{"formula": "BaCuP3Si2", "sg": "P21/m, #11", "case": "C_P defect, Wyckoff 2e, fractional coordinates (0.91, 0.25, 0.37), defect formation energy minimized over allowed chemical potentials", "xc": "r²SCAN with HSE06 band edges", "formation energy at the VBM for charge state 0 [eV]": 2.92, "formation energy at the VBM for charge state -1 [eV]": 2.95}